Compound & Space group & Case & Method & Remark & Result & expt. \\
\hline
Fe1 V1 & Pm$\bar{3}$m & (110) face, 12.0 Å film & PBEsol & - & net moment 0.20 μB/atom & - \\
Mg6CdZnO8 & P4/mmm & neutral Mg vacancy (site 1 of 3), 32-atom cell & PBEsol & - & mean outward shift of the defect site's first shell of neighbours 0.142 Å; largest shift of a host atom 0.216 Å & - \\
Al3 As2 Ga5 N3 Sb3 & P3m1 & - & LDA & doubtful: the cell and its end members may not have kept one structure & energy of mixing from Ga5Al3N3As5 and Ga5Al3N3Sb5 in the P3m1 structure 7.201 meV/atom & - \\
Cr2 N3 Zr1 & Fmmm & neutral carbon interstitial (C$_{\mathrm{i}}$), 24-atom cell & WC & - & density of states within about 0.4 eV of the Fermi level 0.386 states/eV per atom; spin polarisation near the Fermi level -4.94 %; net spin moment of the cell 1.511 μB; largest spin moment on one atom 2.552 μB & - \\
MoTiC2 & P-6m2 & - & RPBE & - & calculated band gap 0.00 eV & - \\
Bi1 Ge1 Sb1 Te4 & R3m & neutral germanium interstitial (Ge$_{\mathrm{i}}$), 28-atom cell, from the pure elements & rev-vdW-DF2 & - & defect formation energy 1.73 eV & - \\
Hf1 S2 Se2 Zr1 & P2/m & - & LDA & - & calculated band gap 0.19 eV & - \\
GeSb2Te4 & R3m & sheet, 1 layer & optB88-vdW & doubtful & electron affinity 4.79 eV & - \\
hexagonal close-packed palladium & - & (0001) face, 4.6 Å film & optB86b-vdW & - & work function 5.46 eV & Pd (Fm-3m): work function 4.98 eV (average value) \\
cadmium hafnate (CdHfO$_3$) & C2/m & (001) face, 21.2 Å film & PBE & - & electron affinity 3.65 eV & - \\
Hf1 Ni1 O3 & R$\bar{3}$ & - & PBE & doubtful & lattice constant c 13.99 Å & - \\
Hg2 S1 Te1 & P$\bar{4}$m2 & neutral antisite mercury on the tellurium sublattice (Hg$_{\mathrm{Te}}$), under -0.5% of biaxial strain in the (001) plane, 32-atom cell, from the pure elements & PBE & - & defect formation energy 1.01 eV & - \\
tetragonal zirconium oxide sulfide & - & (101) face, 9.3 Å film & r2SCAN & - & ionization energy 5.60 eV & - \\
WMoO6 & Pm & sheet, 2 layers & PBEsol & doubtful & ionization energy 8.74 eV & - \\
HfTaS2Se2 & Pm & neutral S vacancy (next to 2 Hf and 1 Ta), 24-atom cell, from the pure elements & PBE & doubtful: it includes the strain energy of another functional's geometry & defect formation energy 3.55 eV & - \\
silicon(IV) oxide (SiO$_2$) & - & (100) film, about 10 Å thick & PBE & - & electron affinity 3.99 eV & - \\
Al1 As8 Ga7 & Pm & germanium substituting for arsenic (Ge$_{\mathrm{As}}$) (site 1 of 6), 1 in 16 & LDA & doubtful: it includes the strain energy of another functional's geometry & substitution energy 1.15 eV & - \\
C1 N1 Ti1 V1 & R3m & - & PBEsol & - & density of states within about 0.4 eV of the Fermi level 0.425 states/eV per atom & - \\
ThOs2B2 & Fddd & Ir substituting for Os, 12.5% Ir & r2SCAN & - & density of states within about 0.4 eV of the Fermi level 0.343 states/eV per atom & - \\
C3 Ge1 Si12 & R3 & - & GFN1-xTB (tight binding) & - & bulk modulus 112 GPa & - \\
Pt1 Se2 Te2 Ti1 & - & chlorine substituting for tellurium (Cl$_{\mathrm{Te}}$) (next to 3 Ti) in a sheet, 1 in 8 & PBEsol & - & density of states within about 0.4 eV of the Fermi level 0.523 states/eV per atom & - \\
LuGaB4 & Cmmm & - & r2SCAN & - & volume 10.1 Å³/atom & - \\
D019 Ti$_3$Sn & - & - & LDA & - & density of states within about 0.2 eV of the Fermi level 1.043 states/eV per atom & - \\
vanadium digermanide (VGe$_2$) & P6$_2$22 & - & PET-OMat-S (machine-learned potential) & - & volume 14.9 Å³/atom & - \\